Computed values

With BEEF-vdW, we obtain for a (100)-oriented As4GeSnZn2 surface (space group #82) (d_slab = 11.5 Å) an ionization potential of 5.24 eV. With HSE06, we obtain for a F-for-O substitution (next to 1 Bi) in BiLa6O12 (space group #148) (sublattice concentration 1/24) a substitution energy of -4.23 eV. Calculations on CdZn2STeSe (space group Cm) with Stillinger-Weber (force field) yield a bulk modulus of 70 GPa. With r2SCAN, we obtain for BiPt14Si20 (space group #1) (distant dopant pair) (remark: doubtful: the cells may differ in a second way, such as a distortion that only some of them made, so their differences needn't come from the stated change) an interaction energy of the pair (negative for attraction) of -0.210 eV. With HSE06+D3, we obtain for a two-dimensional (2D) nanosheet of ordered PtS0.5Se1.5 (space group #6) (1 layer thick) a cleavage energy of 0.34 J/m². Calculations on a neutral vacant Se site (site 6 of 6) in AlGa7S2Se6 (space group #156) (48-atom supercell, elemental reference states) with PET-OMAD-S+D3(BJ) (machine-learned potential) yield a formation energy of 2.68 eV. With r2SCAN+rVV10, we obtain for a (110)-oriented AlCo2Ir surface (space group #123) (d_slab = 5.5 Å) (remark: doubtful) a density of states within about 0.2 eV of the Fermi level of 0.570 states/eV per atom and a spin polarisation near the Fermi level of -26.05 %. Calculations on S substituting for Cl in Rb2NbCl6 (space group Fm-3m) (1 in 24) with PBEsol yield a density of states within about 0.4 eV of the Fermi level of 0.666 states/eV per atom. Calculations on a neutral vacant Ti site (site 1 of 4) in Si6Ti9V (space group #149) (supercell of 32 atoms) with HSE06 yield a density of states within about 0.4 eV of the Fermi level of 0.382 states/eV per atom, a spin polarisation near the Fermi level of 0.96 %, a net spin moment of the cell of 2.754 μB and a largest spin moment on one atom of 1.104 μB. With BLYP, we obtain for neutral antisite Al on the Y sublattice in Al2CuYZn (space group #107) (25-atom supercell, elemental reference states) (remark: doubtful: it includes the strain energy of another functional's geometry) a formation energy of 2.79 eV. Calculations on a neutral Ta vacancy in TiTaGe (space group P31m) (27-atom cell) with r2SCAN+SOC yield a density of states within about 0.4 eV of the Fermi level of 0.539 states/eV per atom. With AM05, we obtain for a Rh-for-Al substitution in AlPt3 (space group #221) (sublattice concentration 1/8) (remark: doubtful: it includes the strain energy of another functional's geometry) a substitution energy of 3.53 eV. With r2SCAN+SOC, we obtain for a (11-20)-oriented HgMgS4Zn2 surface (space group #160) (d_slab = 9.8 Å) (remark: doubtful: it includes the strain energy of another functional's geometry) a surface energy of 0.41 J/m². With r2SCAN, we obtain for a neutral vacant Sr site in Ge3RuSr (space group #194) (30-atom supercell, elemental reference states) a formation energy of 3.02 eV. Calculations on a Se-for-Te substitution (next to 2 Bi, 3 In and 1 Sb) in BiIn2SbTe4 (space group #10) (sublattice concentration 1/16) with HSE06 yield a calculated gap between filled and empty levels of 0.000 eV. With WC, we obtain for a (110) film of Ir2Co (about 9 Å thick ({100} on the underlying cubic axes), with Rh for the outermost Co) a net magnetic moment of 0.21 μB per atom. Calculations on an As-for-S substitution (next to 3 Ba, 1 Ca and 2 Sr) in Ba2CaS4Sr (space group #10) (sublattice concentration 1/16) with RS-DDH (remark: doubtful: differences from other cells or methods may come from unequal k-meshes, smearings or other settings) yield a largest spin moment on one atom of 0.348 μB. Calculations on a sheet of In5GaSe3S3 (space group Cm) (2 layers) with rVV10 yield an electron affinity of 5.08 eV. With HISS, we obtain for AuNa2Rb3Sb2 (space group #166) a mean electron effective mass of 0.19 electron masses. With r2SCAN, we obtain for a (0001)-oriented AgAu3 surface (space group #194) (d_slab = 9.6 Å) a surface energy of 0.86 J/m². Calculations on the (010) surface of Cs2PdBi2 (space group Cmcm) (22.7 Å film) with HSE12 yield a calculated band gap of 1.13 eV. Calculations on a Ti-for-vanadium substitution (site 2 of 3) in Se3V2 (space group #8) (sublattice concentration 1/12) with vdW-DF2 (remark: doubtful: it includes the strain energy of another functional's geometry) yield a substitution energy of -3.20 eV. Calculations on a Hg-for-In substitution in InMgPt2 (space group #123) (sublattice concentration 1/8) with PBEsol yield a density of states within about 0.4 eV of the Fermi level of 0.261 states/eV per atom. Calculations on CdHgSe5Zn3 (space group #8) with PBEsol yield an onset of strong absorption (10 per μm) of 2.192 eV, a reflectance at 589 nm of 27.87 %, a refractive index at 589 nm of 3.174, a refractive index at 193 nm of 1.940 and an extinction coefficient at 193 nm of 1.753. Calculations on strontium triarsenide (space group #12) with MACE-MPA-0 (machine-learned potential) yield a formation energy of -0.61 eV per atom. Calculations on AuCo4Na3O8 (space group #44) with HSE06 yield a calculated band gap of 2.40 eV. Calculations on a Mn-for-Ru substitution in RuSn2 (space group #140) (sublattice concentration 1/8) with LDA yield a density of states within about 0.4 eV of the Fermi level of 0.648 states/eV per atom, a spin polarisation near the Fermi level of -9.42 %, a net spin moment of the cell of 3.595 μB and a largest spin moment on one atom of 3.125 μB. With LAK, we obtain for CdO3Pb (space group #148) (remark: doubtful: it includes the strain energy of another functional's geometry) a formation energy of -1.20 eV per atom. Calculations on a neutral O interstitial in La3YSb4 (space group Cmmm) (32-atom cell) with WC yield a density of states within about 0.4 eV of the Fermi level of 0.194 states/eV per atom. With r2SCAN, we obtain for a (010)-oriented Bi6LaY5 surface (space group #12) (d_slab = 20.0 Å) a surface energy of 1.05 J/m². With HSE06, we obtain for a neutral vacant Ru site in NbPtRhRu (space group #47) (32-atom supercell, elemental reference states) (remark: doubtful: it includes the strain energy of another functional's geometry) a formation energy of 2.28 eV. Calculations on a two-dimensional (2D) nanosheet of Ga3S2Se with r2SCAN yield a lattice constant a of 3.663 Å, a lattice constant b of 19.02 Å and a height between the outermost atoms of 4.703 Å.